WCoPt₆ in Fmmm, #69 / r²SCAN / density of states within about 0.2 eV of the Fermi level: 0.577 states/eV per atom / spin polarisation near the Fermi level: 0.66 % / largest spin moment on one atom: 2.178 μB